We ran PET-OMat-S (machine-learned potential) on Cs3 La1 Lu2 S6 (C2/m) and found that its bulk modulus B$_{0}$ is 40 GPa.

We ran rev-vdW-DF2 on ordered GeS$_{0.25}$Se$_{0.75}$ (Pm) and found that its bulk modulus B$_{0}$ is 29 GPa.